formula & space group & system & method & remark & result \\
\hline
F-terminated α-Al$_2$O$_3$(0001) (15.3 F/nm²) & - & reaction Al* + 3 F* + 2 CH4(g) → Al vacancy + AlF(CH3)2(g) + 2 HF(g) at a top Al atom (originally bonded to 3 O and 3 F), 1.37 nm² cell & RPBE//r2SCAN+rVV10 & r2SCAN+rVV10 missed its lab check on which materials etch & energy change of the overall reaction per etched atom 5.99 eV \\
substitutional nitrogen impurity (N_O) in amorphous InGaZnO$_4$ prepared by melt quenching at 270 K/ps & - & at an O site originally bonded to Zn at 1.87 Å, Zn at 1.98 Å, In at 2.08 Å, In at 2.22 Å, Fermi level at the conduction band minimum, against ½N2 and ½O2 & DFT-r2SCAN & a learned potential made the glass; not checked against measurements, and a related check on crystals missed; one site in one model & energy required to form the defect in charge state -1 4.27 eV \\
sinoite (Si$_2$N$_2$O) & - & ($\mathrm{O_{N}}$–$\mathrm{Va_{N}}$) defect complex, charge +1, spin 1/2, about C1 symmetry, nucleus: O with 2 Si at 1.62 to 1.65 Å, 3.94 Å from the atom with the most spin & DD-PBE0 on HSE06 geometries & this charge is never the stable one & isotropic part of the ¹⁷O hyperfine tensor -30.1 MHz; electron–nuclear dipolar coupling constant T for ¹⁷O (A∥ = A$_{iso}$ + 2T) -2.86 MHz; nuclear quadrupole coupling constant of ¹⁷O -5.61 MHz; site spin magnetisation (Voronoi-cell integration) 0.019 electrons \\
lanthanum- and aluminum-doped Pca2_1 ZrO$_2$ with the two dopants on 6.25% and 6.25% of the cation sites respectively and 3.12% of the O sites vacant for charge compensation & - & stress-free, one quasi-random Zr28La2Al2O62 cell & r2SCAN+rVV10 & the polar phase is strongly distorted & effective number of nearest neighbors of La 7.0; mean bond length at La sites 2.406 Å; effective number of nearest neighbors of Zr 6.4; mean bond length at Zr sites 2.137 Å; effective number of nearest neighbors of Al 4.7; mean bond length at Al sites 1.868 Å \\
AlB2 & P6/mmm & r2SCAN structure & HSE06 + Boltzmann transport with a constant relaxation time & the same calculation in r2SCAN missed its lab check on Hall coefficients for a constant mean free path & ordinary R$_H$ at 295 K (H ∥ a, low-field limit, negative if electron-like) -1.37 ×10⁻¹⁰ m³/C; low-field ordinary Hall coeff. (295 K, B ∥ c, n-type negative) 0.511 ×10⁻¹⁰ m³/C; direction-averaged initial slope dρ_H/dB of the ordinary Hall resistivity at 295 K (negative if electron-like) -0.741 ×10⁻¹⁰ m³/C \\
a rearranged form of amorphous Ta2O5 with OH, after adsorbing 4.7 HF per nm² & - & 1.27 nm² cell & r2SCAN+rVV10 & a rebuilt layer, which a real surface needn't reach; one patch of a glass that a learned potential made & change in the vacuum level from the unmodified surface, with potentials aligned deep in the slab 0.91 eV \\
w-Al$_{0.67}$Sc$_{0.33}$N(0001) capacitor (Pt(110) electrodes, shorted, V = 0) & - & 8 cation planes thick, ordered alloy with zigzag chains of the rarer cation, fcc Pt strained to fit the film, abrupt single-domain model, at the interface that the polarization points toward & r2SCAN+rVV10 & not checked against measurements; the electrode is strained by up to 6.5% & out-of-plane separation Δz between the film's outermost cations and the electrode's terminating plane 2.09 Å; intralayer buckling of the electrode's 1st layer 0.42 Å; Bader charge summed over the near half of the electrode, per interface area -5.49 e/nm²; average net Bader charge of the outermost N in the film -2.14 e; max. height of film N above the film's terminating cation layer -0.47 Å \\
SrZrO$_3$ in its perovskite form & - & (110) film at -2% biaxial strain, space group Pnma, pseudocubic axes a ≤ b, single domain at 0 K and fixed strain & r2SCAN+rVV10 with its own Born charges and ε∞ & not checked against measurements & static dielectric tensor component ε$_{aa}$ 29.9; static permittivity in the b direction 29.9; static relative permittivity along the c axis 25.2 \\
I/Cu(111) with 4.6 I atoms nm⁻² adsorbed on the originally clean surface & - & 0.66 nm² cell & r2SCAN+rVV10 & - & mean QTAIM (Bader) atomic charge in the starting surface, surface Cu subsequently bonded to 1 added I -0.03 e; mean atoms-in-molecules (AIM) Bader charge after the modification for surface Cu having 1 added I in its coordination shell 0.07 e; mean Cu–Cu back-bond length before modification, for back bonds that stay intact, surface Cu bonded to 1 of the added I 2.513 Å; mean interatomic distance along intact Cu–Cu back bonds in the modified surface, for surface Cu binding 1 added I 2.519 Å \\
Si–Si bond scission by OH⁻ in water for the silicon model cluster SiHF$_2$–SiH$_3$ & - & 3 further explicit waters, etchant at 1 mol/L, an alternative to the lowest path found, associative path & LC-ωPBE-D3(BJ)/SMD//B3LYP-D4 & this method missed its lab check; rough, as a constrained structure stands in for a saddle & Δ‡G at 25 °C (greatest increase from the reactants or any preceding local minimum) 67.2 kJ mol⁻¹ \\
Cu_3 cluster on 1L-WS$_2$ & - & lowest form found, unreacted with the surface & r2SCAN+rVV10 & this method missed its lab check; the program warned about an electronic state & −E$_{form}$ per atom of the adsorbed cluster, relative to isolated adatoms (positive = stable) 0.66 eV; energy to remove one atom from the cluster as an isolated adatom 1.08 eV; formation energy per atom relative to the bulk metal 2.03 eV; E$_b$ = (E$_{slab}$ + n E$_{atom}$ − E$_{cluster}$/slab)/n 2.10 eV \\
β-Si$_3$N$_4$(10$\bar{1}$0) (NH$_2$: 4.5 nm⁻², NH: 4.5 nm⁻²) & - & etch step (*N)3Si(NH2) + H2O(g) → (*N)3Si(OH) + NH3(g) (H2O replacing NH2), 1.32 nm² cell & HSE06-D3(BJ)//r2SCAN+rVV10 with a ωB97M-V cluster correction & r2SCAN+rVV10 missed its lab check on barriers & activation energy from the adsorbed state 1.32 eV; energy of the transition state with respect to the infinitely separated reactants 0.76 eV; energy barrier for the back reaction from the adsorbed product complex 1.79 eV \\